| crystal | system | method | remark | result |
|---|---|---|---|---|
| amorphous SiO2 with 4.1 OH per nm² | C atom (in C7H11NZr; bonded to 3 H and N; one of 2 alike) of the adsorbed product of the step O-H* + O-Zr(C5H5)(NMe2)2* → (O)2Zr(C5H5)(NMe2)* + HNMe2 (earlier: ZrCp(NMe2)3 binds at O-H and loses NMe2 as HNMe2), coverage 0.69 per nm² | r2SCAN ΔSCF on r2SCAN+rVV10 geometries | not checked against measurements; one small patch, and a learned potential made the glass; the surface is metastable, as it has a lower form; the product may have lower forms | C 1s XPS peak shift on the binding-energy scale, referenced to the C site bonded to 3 H and N in the gas-phase ZrCp(NMe2)3 precursor 0.48 eV |
| hydroxylated α-Al2O3(0001), with 15.3 bridging OH per nm² | C atom (in C4H10O2Sb; bonded to 3 H and C; one of 2 alike) of the adsorbed product of the step O-H* + Sb(OEt)3 → O-Sb(OEt)2* + EtOH, coverage 0.73 per nm² | PBEsol ΔSCF on r2SCAN+rVV10 geometries | not checked against measurements; the product may have lower forms; less sure, as electrons probably drifted into a level that the hole pulls down | core-level C 1s binding-energy shift (relative to C bonded to 3 H and C in gaseous Sb(OEt)3) -1.15 eV |
| bare (001) surface of monoclinic HfO2 | C atom (bonded to O and Co, and to O of the surface; one of 2 alike) of intact adsorbed CoCp(CO)2, areal coverage of 0.95 per square nanometer | HSE06 ΔSCF on r2SCAN+rVV10 geometries | not checked against measurements; the surface is metastable, as it has a lower form; a bond of the surface opens; less sure, as electrons probably drifted into a level that the hole pulls down | core-level C 1s binding-energy shift (relative to C bonded to O and Co in gaseous CoCp(CO)2) -0.32 eV |